Calculations on the etch step *WCl5 + *Cl → WCl6(g) (the W is an adatom, and takes Cl from the terrace) on (110) surface of tungsten carrying 5.3 Cl per nm² on the terrace (1.13 nm² cell) with rev-vdW-DF2//r²SCAN+rVV10 (remark: not checked against measurements) yield a reaction energy (to the separated products) of 5.57 eV, a reaction energy (to the adsorbed products, before desorption) of 2.67 eV, a desorption energy of the gaseous product of 2.90 eV, a reaction energy (to the adsorbed product in its lowest form found) of 1.13 eV and a desorption energy of the gaseous product (from its lowest adsorbed form found) of 4.44 eV.

Calculations on the reaction Hf* + 4 F* + 4 CH4(g) → Hf vacancy + Hf(CH3)4(g) + 4 HF(g) at a top Hf atom (originally bonded to 6 F) on amorphous HfOF2 (1.39 nm² cell) with ωB97M-V//r²SCAN+rVV10 (remark: r2SCAN+rVV10 missed its lab check on which materials etch; one site of one small amorphous model) yield an overall reaction energy per atom removed of 12.64 eV.